Calculated properties

Task: estimate the r2SCAN+rVV10 result for SiH3(NMe2) adsorbed on Si(110), with one H on each top Si atom (coverage 0.80 per nm², intact) (remark: not checked against measurements).
Answer: adsorption energy (negative if bound) -0.35 eV

Task: estimate the r2SCAN+rVV10 result for benzaldehyde adsorbed on hydroxylated monoclinic HfO2(-111), with 2.3 terminal OH and 2.3 bridging OH per nm² (coverage 0.76 per nm², intact) (remark: not checked against measurements).
Answer: adsorption energy (negative if bound) -1.47 eV

Task: estimate the ωB97M-V//r2SCAN+rVV10 result for H₂O on NH₂-functionalized α-cristobalite SiO₂(101) (4.9 NH₂ per nm²) (coverage 0.61 per nm², intact) (remark: not checked against measurements; the surface is metastable, as it has a lower form).
Answer: adsorption energy (negative if bound) -0.53 eV

Task: estimate the rev-vdW-DF2//r2SCAN+rVV10 result for GaEt3 adsorbed on fluorinated α-Al2O3(0001), with 15.3 bridging F per nm² (coverage 0.73 per nm², intact) (remark: not checked against measurements).
Answer: adsorption energy (negative if bound) -0.49 eV